According to optB88-vdW//rev-vdW-DF2, the reaction Mo(N(CH3)2)4* → Mo(CH3NCH2)(N(CH3)2)3* + H* on Mo(110) precovered with 14.3 Si per nm² (1.75 nm² cell) (remark: the same calculation in rev-vdW-DF2 missed its lab check on clean surfaces' barriers) has an Ea,app (from the gas-phase reactant) of -0.83 eV.
At the RPBE//rev-vdW-DF2 level, the reaction Ru(C2H5)Cp(CO)2* → Ru(C2H4)Cp(CO)2* + H* on Ru(0001) precovered with 3.8 NH per nm² (in-plane cell area 1.59 nm²) shows an Ea,app (from the gas-phase reactant) of 1.38 eV and a difference in gas-referenced transition-state energy between the covered and clean surfaces (covered − clean) of 0.74 eV.